First-principles data

KTlPuCl6 [Cc] was studied in r2SCAN+U, where its sizes of spin moments (with spin-orbit coupling, Pu) equals 3.68 μB and its net spin moment (with spin-orbit coupling) equals 3.86 μB per formula unit.
Within r2SCAN, Y2Cu3Ga2 [C2/m] is found to have an elastic constant (C46) of -6.2 GPa.